Crystal & Space group & System & expt. & Method & Remark & Result \\
\hline
rhombohedral BaTiO3 & R3m & interstitial Ru & - & r2SCAN with HSE06 band edges & further charges may be stable & (0/+) CTL above the VBM 3.05 eV; donor ionization energy (0/+) 0.91 eV \\
ordered In$_{0.125}$Ga$_{0.875}$As & F$\bar{4}$3m & point defect $\mathrm{Si_{Ga}}$, site 24g at 0.0 0.25 0.25 & - & HSE06 & further charges may be stable & (0/+) CTL above the VBM 1.05 eV; donor ionization energy (0/+) 0.00 eV \\
Mg2HfO4 & C2/m & interstitial H & - & DD-RSH-CAM & - & (−/+) CTL above the VBM 5.32 eV; (−/+) CTL below the CBM 2.11 eV \\
delafossite copper aluminum oxide & R$\bar{3}$m & point defect $\mathrm{Cu_{Al}}$ & - & HSE06 & further charges may be stable & acceptor ionization energy (−/0) 0.54 eV; (−/0) CTL below the CBM 2.95 eV; (2−/−) CTL above the VBM 3.22 eV; (2−/−) CTL below the CBM 0.26 eV \\
yttrium(III) telluride (Y$_2$Te$_3$) & R$\bar{3}$m & point defect $\mathrm{H_{i}}$ & - & HSE06 & - & (−/+) CTL above the VBM 0.79 eV; (−/+) CTL below the CBM 0.72 eV \\
Sr6CaZr(BO3)6 & R-3 & O vacancy, site 18f at 0.01 0.26 0.19 & - & HSE06 & - & (0/2+) CTL above the VBM 3.97 eV; (0/2+) CTL below the CBM 2.11 eV; acceptor ionization energy (−/0) 5.52 eV; (−/0) CTL below the CBM 0.56 eV \\
zirconia (ZrO$_2$) & Pca2$_1$ & point defect $\mathrm{Na_{Zr}}$ & - & HSE06 & - & acceptor ionization energy (−/0) 1.02 eV; (−/0) CTL below the CBM 4.48 eV; (3−/−) CTL above the VBM 1.52 eV; (3−/−) CTL below the CBM 3.99 eV \\
Hg1 Te3 Zn2 & Cc & point defect $\mathrm{Fe_{Zn}}$, site 4a at 0.0 0.42 0.0 & - & r2SCAN+rVV10 with HSE06 band edges & further charges may be stable & (0/+) CTL above the VBM 0.31 eV; donor ionization energy (0/+) 1.13 eV; acceptor ionization energy (−/0) 1.26 eV; (−/0) CTL below the CBM 0.17 eV \\
ordered Ga$_{0.5}$Al$_{0.5}$P & R3m & point defect $\mathrm{Mg_{Ga}}$ & - & DD-RSH-CAM & - & acceptor ionization energy (−/0) 0.07 eV; (−/0) CTL below the CBM 2.30 eV \\
Ba1 Cu6 Ge2 S8 & Pbcm & point defect $\mathrm{La_{Ba}}$ & - & r2SCAN with HSE06 band edges & further charges may be stable & (−/+) CTL above the VBM 1.65 eV; (−/+) CTL below the CBM 0.44 eV \\
C1 Hf2 N4 & P$\bar{3}$m1 & point defect $\mathrm{Zr_{Hf}}$ & - & r2SCAN with HSE06 band edges & further charges may be stable & (0/2+) CTL above the VBM 0.03 eV; (0/2+) CTL below the CBM 3.52 eV \\
CdI2-type zirconium diselenide & - & point defect $\mathrm{V_{Zr}}$ & - & HSE06 & - & (0/2+) CTL above the VBM 0.09 eV; (0/2+) CTL below the CBM 0.87 eV; (2−/0) CTL above the VBM 0.75 eV; (2−/0) CTL below the CBM 0.21 eV \\
Ca4(CN2)N2 & Pnma & interstitial Cu & - & r2SCAN with HSE06 band edges & further charges may be stable & (3−/−) CTL above the VBM 2.55 eV; (3−/−) CTL below the CBM 0.24 eV \\
α-Al2O3 & R-3c & Ca on Al's site next to Ga on Al's site & - & HSE06 & - & (+/2+) CTL above the VBM 0.32 eV; (+/2+) CTL below the CBM 7.79 eV; (0/+) CTL above the VBM 0.62 eV; donor ionization energy (0/+) 7.48 eV; acceptor ionization energy (−/0) 1.04 eV; (−/0) CTL below the CBM 7.07 eV \\
hafnium pyroarsenate (HfAs$_2$O$_7$) & P2$_1$/c & point defect $\mathrm{Cl_{O}}$, site 4e at 0.4 0.22 0.91 & - & HSE06 & - & (−/+) CTL above the VBM 3.37 eV; (−/+) CTL below the CBM 2.87 eV \\
Ba2 Hf1 O4 & I4/mmm & point defect $\mathrm{Hf_{i}}$ & - & r2SCAN with HSE06 band edges & further charges may be stable & (2+/4+) CTL above the VBM 3.96 eV; (2+/4+) CTL below the CBM 0.89 eV; (+/2+) CTL above the VBM 4.65 eV; (+/2+) CTL below the CBM 0.21 eV \\
K2NiF4-type strontium orthostannate & I4/mmm & point defect $\mathrm{H_{i}}$ & - & HSE06 & - & (−/+) CTL above the VBM 3.46 eV; (−/+) CTL below the CBM 1.05 eV \\
27R-SiC & R3m & Al on Si's site, site 3a at 0 0 0.44 & SiC (4H, P63mc): defect level above the valence band 0.23 eV (for Al, acceptor), defect level above the valence band 220 meV, or 0.22 eV (for Al, acceptor, average level) & HSE06 & further charges may be stable & acceptor ionization energy (−/0) 0.39 eV; (−/0) CTL below the CBM 2.53 eV \\
CdSiAsP & Cc & Si vacancy & - & HSE06 & further charges may be stable & (4−/2−) CTL above the VBM 1.53 eV; (4−/2−) CTL below the CBM 0.29 eV \\
Al2 Be1 N4 Si1 & I$\bar{4}$2m & point defect $\mathrm{C_{N}}$ & - & r2SCAN with HSE06 band edges & - & (+/3+) CTL above the VBM 0.03 eV; (+/3+) CTL below the CBM 4.66 eV; (0/+) CTL above the VBM 1.27 eV; donor ionization energy (0/+) 3.42 eV; acceptor ionization energy (−/0) 2.27 eV; (−/0) CTL below the CBM 2.42 eV \\
O1 Si1 Sr3 & Pnma & point defect $\mathrm{Cl_{O}}$ & - & HSE06 & - & (0/+) CTL above the VBM 0.70 eV; donor ionization energy (0/+) 0.00 eV \\
lithium hexathiohypodiphosphate (Li$_4$P$_2$S$_6$) & P$\bar{3}$m1 & point defect $\mathrm{Cl_{S}}$, site 6i at 0.23 0.77 0.24 & - & r2SCAN with HSE06 band edges & - & (0/+) CTL above the VBM 1.78 eV; donor ionization energy (0/+) 1.94 eV; acceptor ionization energy (−/0) 2.04 eV; (−/0) CTL below the CBM 1.68 eV \\
Mg1 O6 Pd1 Pt2 & Cmmm & point defect $\mathrm{V_{O}}$, site 8p at 0.21 0.37 0 & - & r2SCAN with HSE06 band edges & further charges may be stable & acceptor ionization energy (−/0) 1.35 eV; (−/0) CTL below the CBM 0.82 eV \\
Cu1 S3 Sc1 Sr1 & Cmcm & point defect $\mathrm{Li_{Sr}}$ & - & r2SCAN with HSE06 band edges & - & acceptor ionization energy (−/0) 0.03 eV; (−/0) CTL below the CBM 1.86 eV \\
beta-sodium gallate & - & point defect $\mathrm{H_{i}}$ & - & r2SCAN with HSE06 band edges & - & (−/+) CTL above the VBM 4.10 eV; (−/+) CTL below the CBM 0.55 eV \\
Al1 Cd1 S1 Sb1 & R3m & point defect $\mathrm{S_{Sb}}$ & - & r2SCAN+rVV10 with HSE06 band edges & - & (0/+) CTL above the VBM 1.02 eV; donor ionization energy (0/+) 0.02 eV \\
PdF4 & Fdd2 & interstitial F & - & DD-RSH-CAM & - & (0/+) CTL above the VBM 1.81 eV; donor ionization energy (0/+) 3.70 eV; acceptor ionization energy (−/0) 4.39 eV; (−/0) CTL below the CBM 1.12 eV \\
beta-La$_2$WO$_6$ & P2$_1$2$_1$2$_1$ & point defect $\mathrm{La_{W}}$, site 4a at 0.04 0.38 0.13 & - & DD-RSH-CAM & - & (3−/−) CTL above the VBM 2.78 eV; (3−/−) CTL below the CBM 3.01 eV \\
S3 Sb1 Tl3 & R3m & point defect $\mathrm{As_{S}}$ & - & HSE06 & - & (+/2+) CTL above the VBM 0.30 eV; (+/2+) CTL below the CBM 1.63 eV; (−/+) CTL above the VBM 0.88 eV; (−/+) CTL below the CBM 1.05 eV \\
wurtzite zinc oxide & - & point defect $\mathrm{Ag_{Zn}}$ & ZnO (P63mc): defect level above the valence band 200 meV, or 0.2 eV (for Ag, acceptor, on Zn site) & r2SCAN & - & (0/+) CTL above the VBM -0.09 eV; acceptor ionization energy (−/0) 0.49 eV \\
ordered Hg$_{0.75}$Cd$_{0.25}$S & Pmn2$_1$ & point defect $\mathrm{H_{i}}$ & - & r2SCAN+rVV10 with HSE06 band edges & - & (0/+) CTL above the VBM 0.89 eV; donor ionization energy (0/+) 0.00 eV \\
orthorhombic silicon diarsenide & Pbam & point defect $\mathrm{Ge_{As}}$, site 4h at 0.1 0.61 0.5 & - & HSE06 & further charges may be stable & acceptor ionization energy (−/0) 0.54 eV; (−/0) CTL below the CBM 0.96 eV \\